Calculations on rhombohedral OsNiF$_6$ [R$\bar{3}$] with PBEsol yield a volume of 12 Å³ per atom.
Calculations on trigonal Al$_4$W$_5$ [P$\bar{3}$m1] with PBEsol yield a density of states within about 0.2 eV of the Fermi level of 0.789 states/eV per atom.
Calculations on orthorhombic CrBrI$_2$ [Cmcm] with optPBE-vdW (remark: not the ground state) yield a formation energy of -0.9 eV per atom.
Calculations on monoclinic N$_2$SeS$_2$O$_2$ [C2/c] with CAM-B3LYP yield a calculated band gap of 5.1 eV.
Calculations on monoclinic LiScNbCoCu$_2$Al$_3$ [Pm] with r²SCAN yield a density of 5.035 g/cm³, a mean distance to the nearest neighbour of 2.479 Å, a lattice constant a of 6.207 Å, a lattice constant b of 3.858 Å, a lattice constant c of 6.352 Å and a β of the conventional cell of 116.8 °.
With rVV10, we obtain for monoclinic GaNF [C2/m] (remark: doubtful) a hole mass (harmonic mean over directions) of 2.324 m_e.
Calculations on triclinic C$_8$H$_8$O$_2$Te$_2$ [P$\bar{1}$] with rVV10 yield a density of states within about 0.4 eV of the Fermi level of 0.099 states/eV per atom.
With LDA, we obtain for Ba2Ag2Pd2Sb3 [I-4m2] (remark: doubtful: it includes the strain energy of another functional's geometry) a formation energy of -0.6 eV per atom.
Calculations on Mn5CoNi [R3m] with MEAM (force field) yield a lowest optical phonon at the zone centre (negative if imaginary) of 46.10 cm⁻¹.
Calculations on Al4PAsSb2 [Cm] (-3% uniaxial strain along [001]) with RS-DDH yield a calculated smallest direct gap of 1.621 eV.
Calculations on orthorhombic Ta$_2$W$_3$C$_2$N$_3$ [Amm2] ((010) biaxial strain, ε = -4.5%) with BLYP (remark: doubtful: the k-mesh, or the interpolation on it, may be too coarse) yield a density of states within about 0.2 eV of the Fermi level of 0.186 states/eV per atom.
Calculations on orthorhombic BaSiO$_3$ ((001) biaxial strain, ε = +2.4%) with PBEsol yield a median energy of the optical transitions of 10.58 eV and a mean in-plane stress, positive in tension of 2.898 GPa.
Calculations on MoIr3Si5 [P3m1] with PET-OMat-S (machine-learned potential) yield an elastic constant C44 of 50.64 GPa, a Poisson's ratio (Hill average) of 0.372, a longitudinal speed of sound in a polycrystal of 5.323 km/s, a transverse speed of sound in a polycrystal of 2.404 km/s and an elastic Debye temperature of 320.3 K.
Calculations on triclinic C$_{16}$H$_{30}$Si$_2$ [P$\bar{1}$] (at 1.5 GPa) with r²SCAN+D4 yield a hole mass (harmonic mean over directions) of 2.563 m_e.
Calculations on hexagonal VTe$_2$ [P6$_3$mc] with r²SCAN+rVV10 yield a density of states within about 0.2 eV of the Fermi level of 0.681 states/eV per atom, a spin polarisation near the Fermi level of 75.36 % and a largest spin moment on one atom of 1.611 μB.
Calculations on orthorhombic ZnNi$_5$ [Cmmm] with HSE06 yield a density of states within about 0.2 eV of the Fermi level of 0.338 states/eV per atom, a spin polarisation near the Fermi level of -43.16 % and a largest spin moment on one atom of 0.790 μB.
With Stillinger-Weber (force field), we obtain for orthorhombic ordered CdS$_{0.5}$Te$_{0.5}$ [Pmc2$_1$] a volume of 29 Å³ per atom.
Calculations on hexagonal RhCo$_7$ [P$\bar{6}$m2] with HISS yield a calculated band gap of 0.0 eV.
Calculations on cubic TmMg$_3$ [Pm$\bar{3}$m] with HISS yield a calculated band gap of 0.0 eV.
With HSE06, we obtain for monoclinic Ag$_4$Au$_5$Pd [P2/m] a density of states within about 0.2 eV of the Fermi level of 0.228 states/eV per atom.
Calculations on tetragonal CsRbIrCl$_4$Br$_2$ [I$\bar{4}$m2] ((001) biaxial strain, ε = +2.4%) with GAM yield a spin polarisation near the Fermi level of -90.66 %, a largest spin moment on one atom of 0.599 μB, an energy relative to the unstrained cell of 1.002 meV/atom and a mean in-plane stress, positive in tension of 0.328 GPa.
With SevenNet-0 (machine-learned potential), we obtain for trigonal PbMg$_2$SeTe$_2$ [P3m1] an elastic constant C44 of 4.90 GPa, a Poisson's ratio (Hill average) of 0.380, a longitudinal speed of sound in a polycrystal of 3.085 km/s, a transverse speed of sound in a polycrystal of 1.359 km/s and an elastic Debye temperature of 139.4 K.
With SevenNet-0 (machine-learned potential), we obtain for cubic Ba$_3$GeO [Pm$\bar{3}$m] a volume of 33 Å³ per atom.
With MS2, we obtain for monoclinic ordered MgSe$_{0.5}$Te$_{0.5}$ [Cm] (Cm-ordered) a calculated band gap of 2.6 eV.
With PBEsol, we obtain for monoclinic MoAs$_2$ [C2/m] ((001) biaxial strain, ε = +2.4%) a density of states within about 0.2 eV of the Fermi level of 0.412 states/eV per atom, an energy relative to the unstrained cell of 16.57 meV/atom and a mean in-plane stress, positive in tension of 6.360 GPa.
With HSE06, we obtain for In3GaTa4O16 [C2] a volume of 12 Å³ per atom.
Calculations on trigonal ZrCrGaC [P3m1] with r²SCAN+rVV10 yield a density of states within about 0.4 eV of the Fermi level of 0.371 states/eV per atom, a spin polarisation near the Fermi level of 19.72 % and a largest spin moment on one atom of 2.038 μB.
With SevenNet-l3i5 (machine-learned potential), we obtain for rhombohedral Y$_2$ScAlO$_6$ [R$\bar{3}$] an elastic constant C44 of 51.49 GPa, a Poisson's ratio (Hill average) of 0.291, a longitudinal speed of sound in a polycrystal of 6.869 km/s, a transverse speed of sound in a polycrystal of 3.729 km/s and an elastic Debye temperature of 545.9 K.
Calculations on monoclinic PbTiAs$_2$O$_8$ [C2/m] ((010) biaxial strain, ε = +4.5%) with LDA yield a calculated smallest direct gap of 2.508 eV.
With PET-OMat-S (machine-learned potential), we obtain for BaCaZnP2 [Cmc21] a lowest optical phonon at the zone centre (negative if imaginary) of 67.17 cm⁻¹.
Calculations on VRhAuZn [I-4m2] (on the lattice of TaRhAuZn) with LDA yield a density of states within about 0.2 eV of the Fermi level of 0.930 states/eV per atom, a mean Fermi velocity of 2.058 10⁵ m/s, a spin polarisation near the Fermi level of 69.26 % and a largest spin moment on one atom of 1.297 μB.
With r²SCAN, we obtain for a two-dimensional structure of PbFI (remark: without LO-TO splitting) a highest zone-center phonon frequency of 333 cm⁻¹.